DFT results

We ran RPBE-D3//r2SCAN+rVV10 on ClF3 adsorbed on chlorinated m-HfO2(-111) (2.3 nm⁻² terminal Cl, 6.9 nm⁻² bridging Cl) (coverage 0.76 per nm², reacted: split into F2Cl2 (with Cl from the surface, on Hf) and F (on Hf), 1 Cl-F bond opened) (remark: not checked against measurements; other products may be lower) and found that its reactive adsorption energy from the gas (negative if exothermic) is -0.98 eV.
We ran r2SCAN+rVV10 on SiH(NMe2)3 adsorbed on Ge(100)-(2×1), with one OH and one H on each dimer, and every OH on the same side of the row (coverage 0.78 per nm², reacted: SiC6H20N3O (with OH from the surface, unbound), 1 Si-H bond opened and 1 N-H bond formed) (remark: not checked against measurements; other products may be lower) and found that its reactive adsorption energy from the gas (negative if exothermic) is -1.45 eV.
When CF3 adsorbate on Si(111) with a complete Si–H termination layer (coverage 0.87 per nm², reacted: CHF3 (with H from the surface, unbound)) is calculated with ωB97M-V//r2SCAN+rVV10 (remark: not checked against measurements; other products may be lower), the reactive adsorption energy from the gas (negative if exothermic) is -1.35 eV.
We ran ωB97M-V//r2SCAN+rVV10 on SiH2Cl2 adsorbed on fluorinated wurtzite ZnO(0001), with 5.6 bridging F per nm² (coverage 0.92 per nm², reacted: split into SiH2FCl (with F from the surface, unbound) and Cl (on Zn), 1 Si-Cl bond opened) (remark: not checked against measurements; the slab has an unscreened polarization field; other products may be lower) and found that its reactive adsorption energy from the gas (negative if exothermic) is -1.93 eV.
When SiH3(NMe2) adsorbed on bare β-Si3N4(10-10) (coverage 0.76 per nm², reacted: split into SiC2H8N (on N) and H (on Si), 1 Si-H bond opened) is calculated with ωB97M-V//r2SCAN+rVV10 (remark: not checked against measurements; other products may be lower), the reactive adsorption energy from the gas (negative if exothermic) is -4.44 eV.